First-principles data

Calculations on the neutral V(Mg) defect in Mg2ScZn9 (space group C2/m) (36-atom supercell) with GGA-PBEsol yield an electronic density of states near the Fermi level (within about 0.4 eV) of 0.362 states/eV per atom.
Calculations on the Sn(Sb) defect in Ti6VSb2 (space group P-62m) (site fraction 1/6) with PBEsol+DMFT yield a maximum dynamically screened moment of a d shell in the paramagnetic state of 0.220 μB and a highest instantaneous on-site magnetic moment of the d electrons of 1.894 μB.
With GGA-PBEsol, we obtain for a neutral Ta-on-Mo antisite in Ta2W3MoN6 (space group P3m1) (48-atom cell) an electronic density of states near the Fermi level (within about 0.4 eV) of 0.585 states/eV per atom.
With r²SCAN, we obtain for the neutral Sb(i) defect in HfMoSb4 (space group Cm) (48-atom cell, μi = μi(pure element)) a formation energy E_f of 4.1 eV.
Calculations on SrSc4Ni5(110) surface (space group P4/mmm) (4.5 Å thick film) with WC yield an electronic density of states near the Fermi level (within about 0.2 eV) of 0.752 states/eV per atom.
Calculations on the P(Se) defect (next to 1 Ag, 2 Al and 1 Sn) in AgAlSnSe4 (space group Imma) (site fraction 1/16) with WC (remark: doubtful: it includes the strain energy of another functional's geometry) yield an energy of substitution of 1.5 eV.
With r²SCAN+rVV10, we obtain for CaSn2Te3(10-10) surface (space group P-3m1) (15.4 Å thick film) an electron affinity (EA) of 4.0 eV.
With GGA-PBEsol, we obtain for PuIn(110) surface (space group P4/mmm) (6.6 Å thick film) a mean distance to the closest neighbouring atom of 3.082 angstrom, a film thickness (nucleus to nucleus) of 4.406 angstrom and a shortest nearest-neighbor distance of 3.048 angstrom.
With PET-OMat-S (machine-learned potential), we obtain for the neutral V(La) defect (next to 4 La and 12 Ni) in La3Ni8Au (space group Cm) (36-atom cell, μi = μi(pure element)) a formation energy E_f of 1.4 eV.
With rVV10, we obtain for a sheet of Ni2PTe2 (space group P63/mmc) (3 layers) (remark: doubtful) an electron work function of 4.6 eV.
Calculations on TiCoCu2 (space group Fmmm) with GGA-PBEsol yield an elastic Debye temperature θD of 434.8 K.
Calculations on GaAl4AsSb4(100) surface (space group Imm2) (6.4 Å thick film) with r²SCAN+SOC (remark: doubtful: it includes the strain energy of another functional's geometry) yield a specific surface energy of 0.7 J m-2.
Calculations on Si substituting for N in SrNbNO2 (space group P4mm) (1 in 8) with GGA-PBEsol (remark: doubtful) yield a total spin magnetic moment of the cell of 0.110 μB and a highest spin moment of any atom of 0.028 μB.
With GGA-PBEsol, we obtain for GaBNP(11-20) surface (space group P3m1) (7.9 Å thick film) an ionization energy of 5.3 eV.
Calculations on the neutral Ag(V) defect in VAgAl2 (space group P4/mmm) (32-atom cell, μi = μi(pure element)) with SevenNet-0 (machine-learned potential) yield a formation energy E_f of 0.7 eV.
With r²SCAN, we obtain for Ni3Au2In2 (space group R-3m) a lattice parameter a of 4.340 angstrom, a lattice parameter c of 20.23 angstrom, a mass per unit volume of 12.07 g/cm³, a mean distance to the closest neighbouring atom of 2.568 angstrom and a shortest nearest-neighbor distance of 2.533 angstrom.